Calculated properties

r2SCAN run on Mg3Ga2Sn (P4/mmm) (remark: metallic, and in good metals electrons carry most of the heat) finished: Pugh's ratio B/G = 3.10, longitudinal wave speed c_L = 4.07 km s⁻¹, transverse sound velocity = 1.93 km s⁻¹, mean sound speed = 2.17 km s⁻¹, θ_D = 237 K, lower limit of lattice thermal conductivity = 0.59 W/m·K
r2SCAN+rVV10 run on tetragonal Cs4TlSbCl12 (I4_1/amd) finished: CBM effective mass = 0.86 m_0
r2SCAN+rVV10 run on monoclinic Rb2MnNp2S6 (C2/m) finished: electron occupation of the 4p subshell per rubidium atom = 6.0, barycentre of the filled part of the Rb 4p band referenced to the valence band edge E_v = -10.80 eV, electron occupation of the 3d subshell per manganese atom = 5.3, barycentre of the filled part of the Mn 3d band referenced to the valence band edge E_v = -2.57 eV, electron occupation of the 6d subshell per neptunium atom = 2.3, electron occupation of the 5f subshell per neptunium atom = 3.9
r2SCAN+rVV10 run on cubic Fr2RbAmCl6 (Fm-3m) finished: cell volume per atom = 37.7 A^3/atom